Calculated properties

r2SCAN-D4//ωB97X-D3(BJ) gives the reaction PtO(OH)(g) → Pt(OH)(g) + O(g) (remark: not checked against measurements) a 0 K bond dissociation energy of 4.84 eV.
r²SCAN predicts that oxygen vacancy in amorphous mixed In–Ga oxide, metal ratio In:Ga = 1:2 (structure 4, 180 atoms per cell, E_F = E_C, μ = ½E(O2)) (remark: a learned potential made the glass; not checked against measurements; corrected for the glass's own relaxation) has an E_form,min + E_mig (long-range), charge +2 of 3.33 eV.
harmonic transition-state theory on RPBE//rev-vdW-DF2 gives the reaction CHCHCC* → C2H2* + C2* on Mo(321) a base-10 logarithm of the forward reaction rate constant in s⁻¹ at 200 °C of 3.5, a base-10 logarithm of the forward reaction rate constant in s⁻¹ at 300 °C of 5.2, a base-10 logarithm of the forward reaction rate constant in s⁻¹ at 400 °C of 6.3 and a log10 of the reverse rate constant in s⁻¹ at 300 °C, per site at unit coverages of -0.9.
r2SCAN+rVV10//rev-vdW-DF2 gives CH2CNHCH2(ads) on Ru(0001) (remark: the same calculation in rev-vdW-DF2 missed its lab check) a formation energy E_f with respect to gaseous CH4, NH3 and H2 of 2.48 eV.
r²SCAN predicts that an O atom (bonded to 1 In, 1 Ga and 1 Zn; 2.72 Å from the defect) at an O vacancy holding one H (charge +1; as H on metal; the missing O was bonded to 1 Ga and 2 Zn; nearest metals Zn at 2.1 Å, Ga at 2.2 Å, Zn at 2.5 Å, Zn at 3.3 Å and Ga at 3.8 Å) in reduced-density amorphous InGaZnO4 (ρ = 5.53 g cm⁻³) (remark: such values missed their lab check; a learned potential made the glass; includes a lasting rearrangement of the glass) has a ¹⁷O quadrupolar coupling constant C_Q of 4.54 MHz and an asymmetry parameter η of the electric field gradient tensor of 0.80.
spin-polarized r2SCAN+rVV10 on geometries relaxed without spin gives a short-circuited Pt(001)/BaTiO3(001)/Pt(001) capacitor with a tetragonal P4mm film (13 cation planes thick, ending in TiO2, fcc Pt strained to fit the film, abrupt single-domain model) (remark: the same calculation in HSE06 missed its lab check; carriers spilled into the film in r2SCAN+rVV10, so barriers and fields reflect a pinned band edge, not the interface) an electron Schottky barrier height with polarization pointing away from the interface of 0.24 eV, a Φ_n (P pointing toward the interface) of -0.29 eV, a p-type Schottky barrier with polarisation pointing away from the interface of 1.97 eV and a Φ_p (P pointing toward the interface) of 2.50 eV.
r2SCAN+rVV10 on rescaled r2SCAN geometries predicts that a H_i center in IrAl intermetallic (No. 221) (lowest-energy site, H coordinated by 2 Ir and 4 Al, relative to gas-phase H2) (remark: not checked against measurements; the real crystal is probably full of vacancies, unlike this ideal one) has an E_sol (no ZPE) of 1.69 eV and an energy of dissolution (r2SCAN ZPVE included) of 1.75 eV.
scalar-relativistic MP2 gives an isolated neutral K–Ni atom pair (lowest electronic state found, head-on collision, vs. center-of-mass energy) (remark: not checked against measurements; less sure, as one determinant describes the pair poorly) an apsis of the collision at 1 eV of 1.882 Å and an apsis of the collision at 3 eV of 1.656 Å.